Computed values

Crystal; Case; Theory; Remark; Dipole potential step (upper vacuum relative to lower vacuum) [mV]; Vertical 2D polarization (up is positive) [pC/m]
a 6-layer stack of WS2 in AbA BcB CaC AbA BcB CaC stacking; sites lettered from the bottom, anions in capitals; HSE06-D3(BJ) on r2SCAN+rVV10 geometries; not checked against measurements; -245.2; -2.171